Calculated properties

Within r²SCAN+rVV10, the etch step (*N)3SiF + HF(g) → (*N)2SiF2 + *NH (HF breaking the Si-N back bond) on a-Si3N4 (NH2 areal density = 4.3 nm⁻², NH areal density = 4.3 nm⁻²) (at the Si that starts bonded to F at 1.60, N at 1.73, N at 1.76 and N at 1.78 Å, whose 1.78 Å bond breaks, 1.16 nm² cell) (remark: not checked against measurements; its edge-sharing tetrahedra may be unusually reactive; one patch of a glass that a learned potential made; one site of one small amorphous model; the surface is metastable, as it has a lower form) is found to have a relative energy of the product (separated reactants = 0) of -2.08 eV.
*CH2NH → *CH2N + *H on CoSi2(111) (Si-terminated) was studied in rev-vdW-DF2 (remark: this method missed its lab check), where its transition-state energy relative to the adsorbed reactant equals 1.36 eV and its apparent activation barrier, referenced to the gas-phase reactant equals -0.26 eV.
the reaction Ir(Cp)* + H* → Ir* + CpH* on Al/Ir-terminated IrAl(110) was studied in RPBE//rev-vdW-DF2 (remark: this method puts whole depositions too far uphill), where its reaction energy at infinite separation of the adsorbed species equals 1.21 eV.
Al on La's site in hexagonal La2O3 in P-3m1 (charge -1, spin 1/2, about Cs symmetry, nucleus: La with 7 O at 2.37 to 2.83 Å, 3.9 Å from the atom with the most spin) was studied in HSE (remark: hardly checked against measurements for such a metal; the cell is far too small for this state; the orbital term is left out, and may be large; the isotropic part lacks core polarization), where its isotropic hyperfine constant a_iso of ¹³⁹La equals -10.3 MHz and its anisotropic HF constant b of ¹³⁹La (defined by A∥ = a + 2b) equals 3.30 MHz.
S in an interstitial position in HfO2 in #29 (in the lowest form on its migration path) was studied in r²SCAN (remark: a rival form or path lies close; not checked against measurements), where its lowest eigenvalue of the elastic dipole tensor in charge state +2, with the Fermi level at the VBM (positive for lattice expansion) equals 6.7 eV, its middle of the three eigenvalues of the elastic dipole P, charge state q = +2, Fermi level pinned at the VBM, P > 0 for expansion equals 18.4 eV and its maximum principal elastic dipole, charge +2, EF − E_VBM = 0 (positive for expansion) equals 34.7 eV.
SiMe2(OMe)2 adsorbed on bare Cu(111) (coverage 1.14 per nm², intact) was studied in r²SCAN+rVV10, where its shortest O_ads–Cu_surf bond distance equals 2.31 Å, its largest change in carbon-oxygen bond length on adsorption equals 0.017 Å and its largest change in silicon-oxygen bond length on adsorption equals 0.012 Å.
the dissociation of RuBr(CO)4⁻ into Ru(CO)4⁻ and Br in the gas phase was studied in ωB97M-V//ωB97X-D3(BJ) (remark: not checked against measurements), where its dissociation energy (T = 0 K) equals 3.39 eV.
Within HISS, F on O's site in amorphous In-Ga oxide (In:Ga = 2:1) (remark: a learned potential made the glass; not checked against measurements; some of its traps are shallow in r2SCAN, and may ionise in a larger cell) is found to have a standard deviation of the ε(+1/-1) transition level across defect sites of 0.40 eV.
Within HSE, Cr on the Mg site in rock-salt MgO (in its lowest form at each charge) (remark: the supercell may bias an open shell's anisotropy; not checked against measurements) is found to have a lowest principal elastic dipole moment at charge 0 (positive sign: defect expands the lattice) of 0.8 eV, an intermediate eigenvalue of the elastic dipole tensor in charge state 0 (positive for lattice expansion) of 0.8 eV and an elastic dipole tensor, max. principal value (q = 0, > 0 for expansion) of 7.6 eV.
the vapor-phase conversion of WF6 and SiH(CH3)3 into WHF5 and SiF(CH3)3 by exchange of ligands was studied in PBE0-D3(BJ)//ωB97X-D3(BJ) (remark: not checked against measurements; part of the path wasn't followed, so the barrier may be higher), where its singlet TS enthalpy relative to isolated reactants (T = 298 K) equals 79.0 kJ mol⁻¹.
A Zn atom (bonded to 4 O; to 5 O without the defect; 2.05 Å from the defect) at an O vacancy (charge +2; the missing O was bonded to 4 Zn; nearest metals Zn at 2.1 Å, Zn at 2.5 Å, Zn at 2.6 Å, Zn at 2.7 Å and Zn at 3.7 Å) in amorphous In-Zn oxide (In:Zn = 1:5) was studied in r²SCAN (remark: such values missed their lab check; a learned potential made the glass; includes a lasting rearrangement of the glass), where its C_Q (e²qQ/h) of ⁶⁷Zn equals 15.3 MHz and its electric field gradient asymmetry parameter equals 0.81.
The reaction Ge-H* + SiH4 → Ge-SiH3* + H2 on Si0.5Ge0.5(100)-(2×1) with the dangling bond of each dimer atom saturated by one H (1.22 nm² cell, gas at 10 Pa) was studied in transition-state theory on r²SCAN+rVV10 (remark: this method missed its lab check on sticking probabilities; one random arrangement of the alloy), where its Ea(from adsorbed state, 250 °C) in the Arrhenius rate law equals 2.03 eV, its log10 of the pre-exponential factor for the reaction from the adsorbed state in s⁻¹ at 250 °C equals 11.9, its log10 of the rate constant from the adsorbed state in s⁻¹ at 250 °C equals -7.6, its log10 of the backward rate constant (s⁻¹) at 250 °C equals -11.2 and its log10 of the reaction probability per impingement at T = 250 °C equals -20.5.
The etch step (*O)3Zr(OH) + HF(g) → (*O)3ZrF + H2O(g) (HF replacing OH; Zr in place of the reacting Si atom) on OH-terminated SiO2(101) (α-cristobalite, single silanols, 4.9 OH nm⁻²) (1.63 nm² cell) was studied in r²SCAN+rVV10 (remark: the saddle covers only a later part of the step; charges from the smooth valence density), where its transition-state Bader charge q of the reacting zirconium atom equals 2.67 e, its transition-state Bader charge q of the reacting oxygen atom equals -1.31 e, its transition-state Bader charge q of the reacting fluorine atom equals -0.73 e and its transition-state Bader charge q of the reacting hydrogen atom equals 0.66 e.
Within DD-PBE0, the nitrogen-on-oxygen substitutional defect in InGaZnO4 (amorphous, low density, 5.53 g/cm³) (at an O site originally bonded to Ga at 1.88 Å, Zn at 1.99 Å, Ga at 2.02 Å, In at 2.31 Å, Fermi level at the conduction band minimum, against ½N2 and ½O2) (remark: a learned potential made the glass; not checked against measurements, and a related check on crystals missed; a single hole may be bound too weakly; one site in one model) is found to have an E^f (q = 0) of 4.90 eV.
Within a mean-field microkinetic model on r²SCAN+rVV10//rev-vdW-DF2 (worse than guessing on published processes), thermal ALD of CoSi on Co/Si-terminated CoSi(100) from Co(CO)3(NO), then SiH2I2 (doses: 10 Pa for 2 s then 100 Pa for 10 s, with 5 s purges) (remark: this model missed its lab check; growth from the precursor alone may be false; the model has no sink for the precursor's carbon, so any that stays limits growth; some by-products' volatility is assumed; saturation is unsure, as dense layers rebuild the surface; the slab's lower magnetic state isn't used; no growth of CoSi, with solid Si3N4 favoured; that may be false, as this functional puts deposition too far uphill) is found to have a net Co growth per cycle at 100 °C of 0.00 atoms/nm² and a net Si growth per cycle at 100 °C of 0.00 atoms/nm².
Within r²SCAN+rVV10//rev-vdW-DF2, the reaction IrO(cod)* → IrO* + cod* on Ir(211) (cod: 1,5-cyclooctadiene) (remark: this method puts whole depositions too far uphill) is found to have a reaction energy at infinite separation of the adsorbed species of -0.63 eV.
Within r²SCAN on r²SCAN+rVV10 geometries, reacted Cl2 (split into Cl (on O) and Cl (on Zr)) on ZrO2(-111) (monoclinic, clean surface) (coverage 0.75 per nm²) (remark: other products may be lower) is found to have a vacuum level (VL) shift due to the adsorbate, referenced to the adsorbate-free surface of 0.26 eV.
N in an interstitial position in TaSi2 in #180 was studied in r²SCAN (remark: not checked against measurements), where its formation energy relative to the most stable N site in the extreme Ta-rich limit, where a native defect has zero formation energy equals 0.31 eV, its formation energy relative to the most stable N site in the extreme Si-rich limit, where a native defect has zero formation energy equals 0.92 eV and its E_f − E_f,min for N sites at mid-range chemical potentials equals 0.00 eV.
An N atom (bonded to 3 Si at 1.69 to 1.85 Å; 3.3 Å from the defect's centre; 2.0 Å into the amorphous Si3N4 from the interface) at interstitial H (charge -1; 1.1 Å into the amorphous Si3N4 from the interface) in a stack of Si3N4-on-silicon system with (001) substrate orientation was studied in r²SCAN ΔSCF on HSE06 geometries (remark: atoms' shifts narrowly missed their lab check; one small model of the interface), where its EB(N 1s, with defect) − EB(N 1s, same atom without defect) equals -0.95 eV.
The reaction SiMe3(NMe2) → SiMe3* + NMe2* (dissociative adsorption) on bare amorphous Al2O3 (1.11 nm² cell) was studied in r²SCAN+rVV10 (remark: one patch of a glass that a learned potential made; so low a frequency is only rough), where its saddle-point imaginary-mode frequency (lower bound) equals 46 cm-1.
Within scalar-relativistic r²SCAN, a free pair of neutral iron and cobalt atoms (lowest electronic state found, relative to the separate atoms) (remark: not checked against measurements; r2SCAN's free Co atom has a configuration that isn't the lowest in CCSD(T)) is found to have an interaction energy ΔE_int at 1.4 Å of 5.619 eV, an interaction energy ΔE_int at 1.5 Å of 2.261 eV, an interaction energy ΔE_int at 1.6 Å of 0.289 eV, an interaction energy ΔE_int at 1.8 Å of -1.467 eV and an interaction energy ΔE_int at 2 Å of -1.963 eV.
the gas-phase ion-pair formation e⁻ + Ir(dmae)2 → Ir(dmae)⁻ + dmae⁺ (rearranged) + e⁻ (dmae: 2-dimethylaminoethoxo) was studied in PBE0-D3(BJ)//ωB97X-D3(BJ) (remark: not checked against measurements; a ground state's spin is unsure), where its thermodynamic threshold energy at 0 K equals 10.03 eV.
a free-standing (-111) film of 6 cation layers cut from monoclinic (P21/c) HfO2 (bare, doped with 2 La for Hf and 1 O vacancy per 44 Å² cell, dopants in the middle layers) was studied in r²SCAN+rVV10 (remark: not checked against measurements), where its La dissolution energy from hexagonal-phase La2O3, with monoclinic HfO2 as by-product equals 1.098 eV per La and its size of the change in the vacuum-level discontinuity caused by doping equals 0.36 eV.
Within HSE06 on r²SCAN+rVV10 geometries, t-phase ZrO2 (P42/nmc) with 6.25% Gd (cation-site basis) and 1.56% compensating O vacancies (O-site basis) (clamped to the polar phase's (111) plane at -1% biaxial strain, in its own lowest orientation, one quasi-random Zr30Gd2O63 cell) (remark: the same calculation in r2SCAN+rVV10 missed its lab check) is found to have a film energy relative to the polar orthorhombic phase (Pca2_1) film of 4.3 meV per formula unit.